First-principles data

At the r2SCAN meta-GGA level, orthorhombic BiCoO$_{3}$ (bismuth cobaltate) (space group #62) shows an energy of formation of -1.21 eV per atom. At the r2SCAN+U level, orthorhombic MnFeVO$_{5}$ (space group #36) shows an energy of formation of -2.08 eV per atom. At the r2SCAN meta-GGA level, monoclinic In$_{2}$NbO$_{5}$ (space group #7) shows an energy of formation of -2.21 eV per atom. According to r2SCAN+U, monoclinic V$_{3}$O$_{4}$ (space group #3) has an energy of formation of -2.37 eV per atom. According to r2SCAN meta-GGA, MgCoS2 (space group I-42d) has an energy of formation of -1.03 eV per atom. According to r2SCAN+rVV10, PtGa2SiS6 (space group C2/c) has an energy of formation of -0.68 eV per atom. At the r2SCAN meta-GGA level, monoclinic ZnGa$_{2}$TiO$_{6}$ (space group #8) shows an energy of formation of -2.37 eV per atom. At the r2SCAN meta-GGA level, NaAuHfO3 (space group Pmma) shows an energy of formation of -2.13 eV per atom. At the r2SCAN meta-GGA level, Mg2V2Rh5Al (space group R-3m) shows an energy of formation of -0.62 eV per atom. According to r2SCAN meta-GGA, AlTi2N3 (space group R3m) has an energy of formation of -1.67 eV per atom. According to r2SCAN+rVV10, monoclinic Hf$_{3}$O$_{5}$(O$_{2}$) (space group #14) has an energy of formation of -3.34 eV per atom. At the r2SCAN meta-GGA level, cubic Nb$_{3}$Fe$_{3}$C (space group #227) shows an energy of formation of -0.26 eV per atom. According to r2SCAN+rVV10, orthorhombic FeRuP$_{3}$ (space group #36) has an energy of formation of -0.45 eV per atom. According to r2SCAN meta-GGA, rhombohedral MgInGaO$_{4}$ (space group #160) has an energy of formation of -2.25 eV per atom. According to r2SCAN+U+rVV10, orthorhombic CuGeO$_{3}$ (copper metagermanate) (space group #62) has an energy of formation of -1.36 eV per atom. At the r2SCAN meta-GGA level, LaMo3N5 (space group P21) shows an energy of formation of -0.96 eV per atom.